Calculated properties

According to DFT (r2SCAN), LaNi₂Al₅ (Immm) has a CIELAB lightness L* of 79, a colour parameter a* of -2, a yellowness (b*) of 1 and a chroma in the CIE L*a*b* colour space of 2.

At the DFT (r2SCAN) level, TaPtZn (P6̄2m) shows a CIELAB lightness L* of 79, a colour parameter a* of -1, a yellowness (b*) of -1 and a chroma in the CIE L*a*b* colour space of 1.